Simulation summary

orthorhombic ZrCo2SiC [Cmcm, #63] by HSE06 => largest sphere-integrated Co moment magnitude 1.03 μB, largest sphere-integrated Zr moment magnitude 0.17 μB